Calculations on Zn on Hf's site at the I2 stacking fault on (0001) in Hf (space group P63/mmc) with RPBE on r2SCAN geometries (remark: not checked against measurements) yield a segregation energy at the site closest to the fault plane (negative = bound) of -0.182 eV.